Simulation summary

- Ca2C3 in C2/m: r2SCAN+rVV10 modulus of rigidity (G) 46 GPa, modulus of elasticity in tension 117 GPa
- CoFeN2 in I-42d: r2SCAN modulus of rigidity (G) 51 GPa, modulus of elasticity in tension 136 GPa
- Ag2SnF8 in C2/m: r2SCAN modulus of rigidity (G) 14 GPa, modulus of elasticity in tension 37 GPa
- BaSrHf2O6 in Fm-3m: r2SCAN modulus of rigidity (G) 108 GPa, modulus of elasticity in tension 269 GPa